Simulation summary

formula; symmetry; method; volume [Å³ per atom]
MnGaTeO6; C2/c; r2SCAN+U; 10.7
HfSe2S; P2_1/m; r2SCAN+rVV10; 22.3
Sc6NbO12; R-3; r2SCAN; 11.4
Pt4Cu3Al; I4/mmm; r2SCAN; 13.6